formula & symmetry & theory & remark & result \\
\hline
Pm-3n V3Sb(110) on Pm-3m HfIr3(110) & - & r2SCAN+rVV10 & - & interface separation energy 7.24 J m-2; shortest nearest-neighbour distance across the interface 2.31 angstrom; contact potential difference V$_{CPD}$ -0.887 eV \\
Ti$_{5}$Si$_{4}$(100) deposited on NaHoS$_{2}$(0001) & - & r2SCAN+rVV10 with HSE06 band edges & this method failed a lab check: a barrier's change between two metals on one substrate; 4f levels left out & E$_{c}$ − E$_{F}$ at the interface 0.576 eV; E$_{F}$ − E$_{v}$ at the interface 2.53 eV \\
ordered Zr$_{0.8}$Ti$_{0.2}$N & I4/m, #87 & r2SCAN & - & magnetic moment 0.0 μB/atom \\
PtSe$_{2}$(0001)/ScAl$_{3}$(111) interface & - & r2SCAN+rVV10 & - & interface separation energy 0.968 J m-2; shortest nearest-neighbour distance across the interface 2.56 angstrom; contact potential difference V$_{CPD}$ 0.589 eV \\